Calculated properties

Calculations on HgZnBe2Te4 in #82 with r2SCAN yield a high-frequency dielectric constant ε_∞ of 8.39.
Calculations on Sr3Ga2N4 in #52 with r2SCAN yield a high-frequency dielectric constant ε_∞ of 5.54, a lowest zone-center optical phonon frequency of 35 1/cm and a max. Gamma-point phonon frequency (incl. LO/TO splitting) of 647 1/cm.
Calculations on Na3H(OH)2 in #5 with r2SCAN yield a high-frequency dielectric constant ε_∞ of 2.43, a lowest zone-center optical phonon frequency of 123 1/cm, a max. Gamma-point phonon frequency (incl. LO/TO splitting) of 3686 1/cm and an average frequency of the IR-active modes of 213 1/cm.
With r2SCAN, we obtain for La2MgO4 in #139 a high-frequency dielectric constant ε_∞ of 4.52, a lowest zone-center optical phonon frequency of 69 1/cm and a max. Gamma-point phonon frequency (incl. LO/TO splitting) of 743 1/cm.
With r2SCAN, we obtain for K2CuSb in #63 a high-frequency dielectric constant ε_∞ of 6.25.
Calculations on UNbVO8 in #2 with r2SCAN yield a high-frequency dielectric constant ε_∞ of 6.01.
With r2SCAN, we obtain for cinnabar-type HgSe in #152 a high-frequency dielectric constant ε_∞ of 10.12. In experiments on HgSe (zincblende, F-43m), the electronic permittivity is 15.9.
Calculations on LiGa3O2F6 in #164 with r2SCAN yield a high-frequency dielectric constant ε_∞ of 2.45, a lowest zone-center optical phonon frequency of 96 1/cm and a max. Gamma-point phonon frequency (incl. LO/TO splitting) of 706 1/cm.
Calculations on LiAg2GaF6 in Fm-3m with r2SCAN yield a high-frequency dielectric constant ε_∞ of 2.70, a lowest zone-center optical phonon frequency of -99 1/cm and a max. Gamma-point phonon frequency (incl. LO/TO splitting) of 571 1/cm.
With r2SCAN, we obtain for Ti(SCN)2Cl2 in #13 a high-frequency dielectric constant ε_∞ of 4.27.
Calculations on TlCuHfSe3 in #63 with r2SCAN yield a high-frequency dielectric constant ε_∞ of 10.84.
Calculations on Rb2Li2GeO4 in #2 with HSE06 yield a high-frequency dielectric constant ε_∞ of 2.65, a lowest zone-center optical phonon frequency of 52 1/cm and a max. Gamma-point phonon frequency (incl. LO/TO splitting) of 800 1/cm.
With r2SCAN, we obtain for RhO(OH) in #31 a high-frequency dielectric constant ε_∞ of 8.97, a lowest zone-center optical phonon frequency of 205 1/cm, a max. Gamma-point phonon frequency (incl. LO/TO splitting) of 2001 1/cm and an average frequency of the IR-active modes of 428 1/cm.
Calculations on TlAlF4 in #140 with HSE06 yield a high-frequency dielectric constant ε_∞ of 2.60, a lowest zone-center optical phonon frequency of -44 1/cm and a max. Gamma-point phonon frequency (incl. LO/TO splitting) of 755 1/cm.
Calculations on LiBO2 in P21/c with r2SCAN yield a high-frequency dielectric constant ε_∞ of 2.50, a frequency of the lowest-lying optical mode of 101 1/cm, a max. Gamma-point phonon frequency (incl. LO/TO splitting) of 1602 1/cm and a 1/ε_∞ − 1/ε_0 of 0.204.
Calculations on NaMnO4 in #88 with r2SCAN yield a high-frequency dielectric constant ε_∞ of 3.30, a frequency of the lowest-lying optical mode of 85 1/cm, a max. Gamma-point phonon frequency (incl. LO/TO splitting) of 1013 1/cm and a ν(Na) for oscillation in unison with its own images of 135 1/cm.